Computed values

When a surface Hf atom (bonded to 6 O, and to S of the adsorbate; 3.3 Å below the adsorbate-free surface's top heavy atom) beside intact adsorbed EtSH on am-HfO2 with a surface OH concentration of 6.7 per nm² (surface coverage 0.84 nm⁻²) is calculated with r2SCAN on r2SCAN+rVV10 geometries (remark: one small patch, and a learned potential made the glass), the net Bader charge of the hafnium atom in the ground state is 2.60 e and the QTAIM charge of Hf in the presence of the core hole, including the hole's charge is 2.72 e.